DFT results

compound  system  method  remark  result
(101)-oriented alpha-cristobalite SiO2 with 4.9 Q3 Si-OH surface sites per nm²  band of the rock of CH3 bonded to C (the 3rd highest in wavenumber of 3 such; one mode per cell) at the reacting site after the step O-H* + Mo(NtBu)2(NMe2)2 → O-Mo(NtBu)2(NMe2)* + HNMe2, in-plane cell area of 1.6 nm²  PBEsol  not checked against measurements; the product may have lower forms; less sure, as it couples to atoms that were held; rough, from few k-points  IIR per cell (in-plane, x + y) 3.2 km/mol
bare Si(100), with buckled dimers (p(2×2))  band of the Hf-N stretch of N bonded to two C and Hf (mixed with the rock of CH3 bonded to C; 2 modes per cell) at the reacting site after the step Hf(NEtMe)4 → Hf(NEtMe)3* + NEtMe*, 1.2 nm² cell  rev-vdW-DF2  not checked against measurements; the product may have lower forms  per-cell infrared absorption intensity for light polarized normal to the surface 5.0 km/mol
amorphous InGaZnO4 with 6.9 OH/nm²  band of the bend of OH bonded to Ga and In (the 4th highest in wavenumber of 4 such; one mode per cell) at the reacting site before the step O-H* + MoO2Cl2 → O-MoO2Cl* + HCl, in-plane cell area of 1.2 nm²  PBEsol  not checked against measurements; one small patch, and a learned potential made the glass; less sure, as it couples to atoms that were held; rough, from few k-points  IIR per cell (in-plane, x + y) 52 km/mol
β-Si3N4(0001) with 6.0 OH/nm² and 6.0 NH/nm²  band of the rock of CH3 bonded to N (mixed with the antisymmetric deformation of CH3 bonded to N; the highest in wavenumber of 3 such; 3 modes per cell) at the reacting site after the step O-H* + Hf(NMe2)4 → O-Hf(NMe2)3* + HNMe2, in-plane cell area of 1.5 nm²  PBEsol  not checked against measurements; the product may have lower forms; rough, from few k-points  IIR per cell (in-plane, x + y) 160 km/mol
bare molybdenum (110) substrate  band of the antisymmetric deformation of CH3 bonded to two Mo and Pt (mixed with the antisymmetric deformation of CH3 bonded to Pt; the higher in wavenumber of 2 such; one mode per cell) at the reacting site after the step Pt(MeCp)Me3 → Pt(MeCp)Me2* + Me*, in-plane cell area of 1.1 nm²  rev-vdW-DF2  not checked against measurements; other bonds also changed, which the equation doesn't show; the product may have lower forms  per-cell infrared absorption intensity for light polarized normal to the surface 0.0 km/mol
bare Ru(0001)  band of the in-plane vibration of H bonded to three Ru (the higher in wavenumber of 2 such; one mode per cell) at the reacting site after the step SiHMe3 → SiMe3* + H*, 1.0 nm² cell  PBEsol  not checked against measurements; the product may have lower forms  per-cell infrared absorption intensity for light polarized normal to the surface 0.4 km/mol
(-111) facet of monoclinic HfO2 hydroxylated to 2.3 terminal and 2.3 bridging OH sites per nm²  band of the O-H stretch of OH bonded to Hf and Zr (one mode per cell) at the reacting site after the step O-H* + ZrCl4 → O-ZrCl3* + HCl, in-plane cell area of 1.3 nm²  rev-vdW-DF2  not checked against measurements; the product may have lower forms  per-cell infrared absorption intensity for light polarized normal to the surface 0.8 km/mol